Calculated properties

r2SCAN meta-GGA gives an interstitial O$_2$ molecule in amorphous In-Ga-Zn oxide (In:Ga:Zn = 1:2:1) (at a site beside a void where it rests at charge 0 as a triplet O2 molecule, with O bonded to no metal, and O bonded to no metal, Fermi level at the conduction band minimum, against O2 gas) (remark: a learned potential made the glass; not checked against measurements, and a related check on crystals missed; without dispersion; one site in one model) a formation energy (charge 0) of 0.61 eV, a formation energy (charge -1) of 0.05 eV and a formation energy (charge -2) of -0.22 eV.